With r2SCAN+rVV10, we obtain for the band of the O-H stretch of OH bonded to Al and Si (mixed with the O-H stretch of weakly hydrogen-bonded OH bonded to Si; one mode per cell) at the reacting site after the step O-SiMe3* + Al2Me6 → O-Al2Me5* + SiMe4 (earlier: SiMe3(NMe2) binds at O-H and loses NMe2 as HNMe2) on α-cristobalite SiO2(101) with 4.9 single silanols per nm² (1.6 nm² cell) (remark: not checked against measurements; the product may have lower forms) an out-of-plane IR intensity per cell of 25 km/mol.